First-principles data

EtSH adsorbed on hydroxylated monoclinic HfO2(001), with 7.6 bridging OH per nm², intact molecule, surface coverage 0.95 nm^-2 by r²SCAN+rVV10 → shortest interfacial S-Hf bond, adsorbate S to substrate Hf 2.87 Å, O-H(surf)···S hydrogen bond length (shortest, H···S) 2.53 Å